{"compound": "BaMgO2", "space_group": "P3121", "method": "SevenNet-0 (machine-learned potential)", "elastic stiffness coefficient c44 [GPa]": 41.02, "Poisson's ratio (Voigt–Reuss–Hill average)": 0.287, "longitudinal sound velocity vl (polycrystalline) [km s⁻¹]": 5.216, "transverse wave speed cT in a polycrystalline solid [km s⁻¹]": 2.850, "elastic-constant Debye temperature TD [K]": 363.2}
{"compound": "GaAl5As3Sb3", "space_group": "Pm", "system": "neutral As vacancy (site 2 of 3), 24-atom cell", "method": "MGGAC", "largest local magnetic moment (spin contribution) [μ_B]": 0.089}
{"compound": "C15 TiCo2", "space_group": "Fd-3m", "system": "Cd_Ti defect, 1 in 8", "method": "LAK", "remark": "doubtful: it includes the strain energy of another functional's geometry", "ΔE_sub [eV]": 1.77}
{"compound": "Pd6NiIn5", "space_group": "Immm", "method": "hybrid DFT (HSE06)", "remark": "doubtful: it includes the strain energy of another functional's geometry", "ΔEf [eV/atom]": -0.60}
{"compound": "InSbS", "space_group": "C2/m", "system": "two-dimensional crystal, 1 layer", "method": "r²SCAN+D4", "computed direct gap Eg,dir [eV]": 2.166}
{"compound": "KV2Br3Cl3", "space_group": "Cm", "method": "SevenNet-0 (machine-learned potential)", "transverse wave speed cT in a polycrystalline solid [km s⁻¹]": 1.353, "elastic-constant Debye temperature TD [K]": 145.6}
{"compound": "KCd2F5", "space_group": "Immm", "system": "(100) surface, 3.5 Å film", "method": "HISS", "computed band gap Eg [eV]": 6.53}
{"compound": "Co7Ge3Si", "space_group": "P3m1", "system": "Cu substituting for Co (next to 6 Co, 2 Ge and 3 Si), 1 in 21", "method": "PBEsol+DMFT", "largest long-lived d-shell local moment in the paramagnetic state [μ_B]": 0.626, "largest instantaneous d-electron local moment [μ_B]": 1.534}
{"compound": "samarium platinum silicide SmPtSi", "space_group": "I41md", "method": "HSE12s", "N(E) within ~0.2 eV of EF [states/eV per atom]": 0.536, "spin polarization near the Fermi level [%]": 11.42, "largest local magnetic moment (spin contribution) [μ_B]": 5.109}
{"compound": "zirconium gold germanide ZrAuGe2", "space_group": "P4/mmm", "method": "DFT (r2SCAN)", "length of lattice vector a [Å]": 4.340, "lattice parameter c [Å]": 3.793}
{"compound": "Au-Cu compound Au7Cu2", "space_group": "P-62m", "system": "(10-10)-oriented surface, 6.7 Å film", "method": "hybrid DFT (HSE06)", "remark": "doubtful", "electron work function [eV]": 5.10}
{"compound": "hafnium ruthenium carbide Hf2Ru6C", "space_group": "Fm-3m", "system": "(111)-oriented surface, 13.7 Å film", "method": "DFT (PBEsol)", "electron work function [eV]": 4.86}
{"compound": "indium gallium aluminum nitride InGa5Al2N8", "space_group": "P3m1", "system": "neutral Cu_i defect, 48-atom cell", "method": "DD-r²SCANH", "computed gap between the highest occupied and lowest unoccupied levels [eV]": 0.000}
{"compound": "La-Y-Rh-Cu compound LaYRhCu", "system": "(110) surface slab, about 10 Å thick", "method": "HISS", "computed band gap Eg [eV]": 0.00}
{"compound": "Nb-W-Mo-Co compound NbW2MoCo8", "space_group": "P3m1", "system": "neutral Va_W defect (next to 12 Co, 1 Mo and 3 W), 36-atom cell", "method": "DFT (PBEsol)", "N(E) within ~0.4 eV of EF [states/eV per atom]": 1.474, "spin polarization near the Fermi level [%]": -1.26, "net μ_spin per cell [μ_B]": 1.52, "largest local magnetic moment (spin contribution) [μ_B]": 0.139}
{"compound": "SrAlNbO5", "space_group": "C2/c", "system": "Sn substituting for Nb, 1 in 4", "method": "DD-RSH-CAM", "remark": "doubtful: the run may have ended in a false, metastable or unconverged electronic or spin state", "computed largest eigenvalue gap in the neighborhood of the Fermi level [eV]": 4.751, "computed gap between the highest occupied and lowest unoccupied levels [eV]": 0.000, "largest local magnetic moment (spin contribution) [μ_B]": 0.249}
{"compound": "Y2Cu7Al", "space_group": "P-4m2", "system": "neutral Cu vacancy (site 2 of 5), 40-atom cell", "method": "DFT (PBEsol)", "N(E) within ~0.4 eV of EF [states/eV per atom]": 0.520}
{"compound": "Ge2Si3", "space_group": "Cm", "system": "neutral Ge vacancy (site 3 of 4), 30-atom cell, Ge-rich", "method": "SevenNet-0 (machine-learned potential)", "ΔEf [eV]": 2.28}
{"compound": "ordered Ga0.7Al0.3", "space_group": "C2/m", "system": "(110)-oriented surface, 15.3 Å film", "method": "SOGGA", "remark": "doubtful: it includes the strain energy of another functional's geometry", "surface energy σ [J m⁻²]": 0.89}
{"compound": "YRhPO", "space_group": "P4/nmm", "system": "(100)-oriented surface, 3.9 Å film", "method": "MS-B86bl", "electron work function [eV]": 4.45}
{"compound": "Ru-Rh-Al compound RuRh5Al6", "space_group": "Immm", "system": "(001)-oriented surface, 18.9 Å film", "method": "PET-OMat-S (machine-learned potential)", "surface energy σ [J m⁻²]": 1.90}
{"compound": "Ti-Fe-Co compound TiFe2Co5", "space_group": "I4/mmm", "method": "DFT (PBEsol)", "length of lattice vector a [Å]": 3.852, "lattice parameter c [Å]": 12.02}
{"compound": "potassium lanthanum niobium oxide KLaNb2O6", "space_group": "I-42m", "method": "DFT (r2SCAN)", "cell volume per atom [Å^3/atom]": 13.0}
{"compound": "calcium tin oxide Ca9Sn3O2", "space_group": "P-3m1", "system": "neutral Va_Ca defect (14-fold site), 28-atom cell", "method": "r²SCAN+D3(BJ)-ATM", "net μ_spin per cell [μ_B]": 2, "largest local magnetic moment (spin contribution) [μ_B]": 0.042}